First-principles data

InGaZnO4 (amorphous), reaction Ga-O + NH3 → Ga-NH2 + H-O of one molecule with one Ga-O bond, at one 1.85 Å bond picked for a low product, with the attacked Ga bonded to 5 O, and the leaving O to 1 Ga and 2 In at angles of 97° and 150° to the bond, in the product; r²SCAN+rVV10 (remark: a learned potential made the glass; other bonds change too; the attacked bond doesn't fully break); Ga(attacked)–O(leaving) distance 2.00 Å; distance from the molecule-derived N to the attacked Ga site 2.02 Å; distance between the N of the molecule and the transferred H 3.85 Å; distance of the transferred hydrogen atom from the leaving oxygen atom 0.98 Å